With DFT-HSE06, we obtain for rhombohedral Pb₂Ba₂As₂O (space group R3̄m) a theoretical band gap of 1.0 eV.
With DFT-r2SCAN, we obtain for a (100) slab of triclinic Sc₂SiO₅ (space group P1̄) a surface energy γ of 1.1 J m⁻².